Simulation summary

amorphous Al2O3 with a surface fluorine density of 7.2 nm⁻², surface F atom (bonded to Al; 0.1 Å below the adsorbate-free surface's top heavy atom) beside intact adsorbed TiCl4, adsorption density 0.90 nm⁻² / r2SCAN on r2SCAN+rVV10 geometries (remark: one small patch, and a learned potential made the glass; the surface is metastable, as it has a lower form; partly dissociated, with a bond stretched by over 18%; a bond of the surface opens) / ground-state q_Bader(F) -0.84 e / Bader charge of F with the core hole (hole charge included) 0.03 e
monoclinic HfO2(010) between TiN(001) electrodes with 3.7 more O per nm², added F atom (bonded to 5 Ti at 2.25 to 2.35 Å; in the electrode's outer plane) at F on N's site (in the electrode's outer plane) in a stack / r²SCAN (remark: one small model of the interface) / q_Bader(F) in the ground state -0.87 e
Ir(111) (clean surface), F atom (bonded to Ir of the surface; one of 2 alike) of reacted NF3 (split into FN (on Ir) and 2 × F (on Ir)), adsorption density 0.98 nm⁻² / r2SCAN on r2SCAN+rVV10 geometries (remark: other products may be lower) / ground-state q_Bader(F) -0.57 e / Bader charge of F with the core hole (hole charge included) 0.01 e / ΔN_Bader of the adsorbate (core-hole state minus ground state, overestimates charge transfer) 0.52
clean (110) surface of RuAl, F atom (bonded to W, and to Ru of the surface) of intact adsorbed WF6, adsorption density 1.00 nm⁻² / r2SCAN on r2SCAN+rVV10 geometries (remark: partly dissociated, with a bond stretched by over 18%; at best metastable, as a reacted form is lower) / ground-state q_Bader(F) -0.63 e / Bader charge of F with the core hole (hole charge included) -0.01 e / ΔN_Bader of the adsorbate (core-hole state minus ground state, overestimates charge transfer) 0.66
4H-SiC, C_Si–F_C complex, 4H polytype, charge +3, on the Si site with 4 C at 1.88 to 1.89 Å and the C site with 4 Si at 1.88 to 1.90 Å, atom: F with 3 Si at 1.93 to 2.30 Å, part of the defect / r²SCAN / F Bader charge q (ground state) -0.92 e
Co(0001) (clean surface), F atom (bonded to Mo; F-Mo 1.86 Å) of intact adsorbed MoF6, adsorption density 1.19 nm⁻² / r2SCAN on r2SCAN+rVV10 geometries (remark: at best metastable, as a reacted form is lower; a charge-transfer final state, so the main line may lie higher) / Bader charge of F with the core hole (hole charge included) 0.03 e / ΔN_Bader of the adsorbate (core-hole state minus ground state, overestimates charge transfer) 0.85
InGaZnO4 (amorphous, 6.9 surface OH per nm²), F atom (no bond to the surface; accepting an H bond from O) of reacted NF3 (split into FNO (with O from the slab, with no bond to the surface), F (on Ga and Zn) and F (on Ga)), adsorption density 0.86 nm⁻² / r2SCAN on r2SCAN+rVV10 geometries (remark: one small patch, and a learned potential made the glass; the surface is metastable, as it has a lower form; other products may be lower; less sure, as electrons probably drifted into a level that the hole pulls down) / Bader charge of F with the core hole (hole charge included) 0.06 e / ΔN_Bader of the adsorbate (core-hole state minus ground state, overestimates charge transfer) 0.36
an extra F atom in amorphous W2N, in one cell, at the highest saddle of the easiest endless path, with nearby atoms W 2.06, W 2.08, W 2.26, W 2.51 Å away / r²SCAN (remark: a learned potential made the glass) / Bader effective charge of F -0.83 e / approximate partial molar volume of fluorine (per atom) 10.8 Å3 / largest shift in a host atom's position (one tungsten atom) 0.62 angstrom
clean C54 TiSi2(001) surface, F atom (bonded to Mo, and to Ti of the surface; one of 3 alike) of intact adsorbed MoF6, adsorption density 0.64 nm⁻² / r2SCAN on r2SCAN+rVV10 geometries (remark: the thin slab distorts; the surface is metastable, as it has a lower form; partly dissociated, with a bond stretched by over 18%; at best metastable, as a reacted form is lower; a bond of the surface opens) / ground-state q_Bader(F) -0.74 e / Bader charge of F with the core hole (hole charge included) -0.06 e / ΔN_Bader of the adsorbate (core-hole state minus ground state, overestimates charge transfer) 0.55 / peak-to-peak variation of the initial-state fluorine 1s shift among like atoms 0.14 eV
α-quartz SiO2(0001) with 9.7 geminal silanols per nm², F atom (in CF2; bonded to C; one of 2 alike) of reacted CF2 (turned into CHF2O (with OH from the slab, on Si)), coverage 0.70 per nm² / r2SCAN on r2SCAN+rVV10 geometries (remark: other products may be lower) / ground-state q_Bader(F) -0.67 e / Bader charge of F with the core hole (hole charge included) 0.06 e / ΔN_Bader of the adsorbate (core-hole state minus ground state, overestimates charge transfer) 0.26 / peak-to-peak variation of the initial-state fluorine 1s shift among like atoms 0.13 eV
amorphous HfO2 with 6.7 OH per nm², F atom (bonded to Hf of the surface; accepting an H bond from O) of reacted F2 (split into 2 × F (on Hf)), coverage 0.84 per nm² / r2SCAN on r2SCAN+rVV10 geometries (remark: one small patch, and a learned potential made the glass; other products may be lower) / ground-state q_Bader(F) -0.74 e / Bader charge of F with the core hole (hole charge included) 0.02 e / ΔN_Bader of the adsorbate (core-hole state minus ground state, overestimates charge transfer) 0.26
added fluorine atom in amorphous Ta2N, in one cell, at the highest saddle of the easiest endless path, with nearby atoms Ta 2.00, Ta 2.18, N 2.23, Ta 2.39, Ta 2.43 Å away / r²SCAN (remark: a learned potential made the glass) / Bader effective charge of F -0.83 e / approximate partial molar volume of fluorine (per atom) 11.2 Å3 / largest shift in a host atom's position (one tantalum atom) 0.59 angstrom
bare Ru(0001), F atom (bonded to Ta; F-Ta 1.87 Å) of intact adsorbed TaF5, coverage 0.99 per nm² / r2SCAN on r2SCAN+rVV10 geometries / ground-state q_Bader(F) -0.65 e / Bader charge of F with the core hole (hole charge included) 0.02 e / ΔN_Bader of the adsorbate (core-hole state minus ground state, overestimates charge transfer) 0.61
gaseous hafnium tetrafluoride (HfF4), F atom (bonded to Hf; one of 4 alike), free molecule / r2SCAN on r2SCAN+rVV10 geometries / ground-state q_Bader(F) -0.67 e / Bader charge of F with the core hole (hole charge included) 0.08 e
Rh(111) (clean surface), F atom (bonded to Rh of the surface; one of 2 alike) of reacted SF6 (split into F3S (on Rh) and 3 × F (on Rh)), adsorption density 1.01 nm⁻² / r2SCAN on r2SCAN+rVV10 geometries (remark: other products may be lower) / ground-state q_Bader(F) -0.60 e / Bader charge of F with the core hole (hole charge included) -0.02 e / ΔN_Bader of the adsorbate (core-hole state minus ground state, overestimates charge transfer) 0.54
monoclinic ZrHfO4 (space group Pc), F_O–V_Zr complex, polar orthorhombic phase, Hf and Zr in alternate (001) planes, charge -3, on the O site with 2 Zr at 2.04 to 2.16 Å and 1 Hf at 2.13 Å, atom: F with 1 Hf at 2.11 Å, 1 Zr at 2.19 Å and 2 O at 2.46 to 2.71 Å, part of the defect / r²SCAN / F Bader charge q (ground state) -0.77 e
(111) face of TiN with a full O adlayer, one-third H-capped, occupying the positions of the missing next N layer, F atom (in F2N; bonded to N, and to Ti of the surface) of reacted NF3 (split into F2N (on Ti) and F (on Ti)), adsorption density 1.08 nm⁻² / r2SCAN on r2SCAN+rVV10 geometries (remark: an idealized termination; other products may be lower) / ground-state q_Bader(F) -0.40 e / Bader charge of F with the core hole (hole charge included) 0.07 e / ΔN_Bader of the adsorbate (core-hole state minus ground state, overestimates charge transfer) 0.76
m-ZrO2, F_O–H_i complex, charge 0, on the O site with 3 Zr at 2.05 to 2.16 Å, atom: F with 3 Zr at 2.17 to 2.31 Å and 6 O at 2.54 to 2.81 Å, part of the defect / r²SCAN / F Bader charge q (ground state) -0.81 e
trigonal Ta2N (space group P-31m), F bound to the N vacancy, energetically preferred site on the nitrogen sublattice, fluorine adjacent to 4 Ta and 2 N / r²SCAN / net Bader charge of fluorine -0.85 e / fluorine atomic volume V from Bader partitioning 7.8 Å3
cassiterite (SnO2), F_O–V_O complex, charge +1, atom: F with 3 Sn at 2.07 to 2.27 Å, part of the defect / r²SCAN / F Bader charge q (ground state) -0.79 e
Cl-covered Si(100)-p(2×1) with all dimers doubly occupied (one Cl per dimer Si), F atom (bonded to Hf; F-Hf 1.88 Å; one of 3 alike) of intact adsorbed HfF4, adsorption density 0.85 nm⁻² / r2SCAN on r2SCAN+rVV10 geometries (remark: at best metastable, as a reacted form is lower) / ground-state q_Bader(F) -0.67 e / Bader charge of F with the core hole (hole charge included) 0.06 e / ΔN_Bader of the adsorbate (core-hole state minus ground state, overestimates charge transfer) 0.12 / peak-to-peak variation of the initial-state fluorine 1s shift among like atoms 0.16 eV
cubic In2O3, F_O–Zn_In complex, charge 0, on the In site with 6 O at 2.13 to 2.23 Å, atom: F with 3 In at 2.18 to 2.34 Å, 1 Zn at 2.61 Å and 3 O at 2.73 to 2.80 Å, part of the defect / r²SCAN / F Bader charge q (ground state) -0.81 e
added fluorine atom in amorphous Ti35Si22N43, in one cell, at the highest saddle of the easiest endless path, with nearby atoms Si 1.76, Ti 2.27, Ti 2.50, Ti 2.73 Å away / r²SCAN (remark: a learned potential made the glass) / Bader effective charge of F -0.94 e / approximate partial molar volume of fluorine (per atom) 9.7 Å3 / change in the cell's magnetic moment on adding F 0.12 μB / largest shift in a host atom's position (one silicon atom) 1.22 angstrom
a-Si3N4 with 4.3 NH2/nm² and 4.3 NH/nm², F atom (bonded to B; one of 3 alike) of intact adsorbed BF3, adsorption density 0.86 nm⁻² / r2SCAN on r2SCAN+rVV10 geometries (remark: one small patch, and a learned potential made the glass; the surface is metastable, as it has a lower form) / ground-state q_Bader(F) -0.85 e / Bader charge of F with the core hole (hole charge included) -0.01 e / ΔN_Bader of the adsorbate (core-hole state minus ground state, overestimates charge transfer) 0.11 / peak-to-peak variation of the initial-state fluorine 1s shift among like atoms 0.24 eV